## reaction Hhfac* → hfac* + H* on Rh(211), Hhfac: hexafluoroacetylacetone (enol), hfac: hexafluoroacetylacetonate
rev-vdW-DF2 results
remark: not checked against measurements
reaction energy for separately adsorbed reactants and products: -0.15 eV